DFT results

At the GGA-PBEsol level, a (001) slab of tungsten tantalum arsenide WTaAs3 (space group C2/m, No. 12) (slab thickness = 8.0 Å) shows a work function of 4.55 eV.